Simulation summary

(010)-oriented MgZn2Te3 surface (space group Cc), t_film = 13.2 Å by r²SCAN → electron affinity 3.2 eV